Calculated properties

| crystal | symmetry | system | method | remark | result |
|---|---|---|---|---|---|
| trigonal LaPt2SrZn2 | P-3m1, no. 164 | - | PBEsol+U | - | calculated band-gap energy 0.0 eV |
| Nd3BaN | Pm-3m | - | PBEsol | - | E_f -0.4 eV atom⁻¹ |
| monoclinic AsCo2S2Sb | P2_1, no. 4 | +3% uniaxial strain along [001] | HSE06 | without LO-TO splitting | ω_max(Γ) 394 cm^-1 |
| BaCo2Ge2 | I4/mmm | - | WC | - | DOS within ~0.2 eV of EF 0.390 states/eV per atom |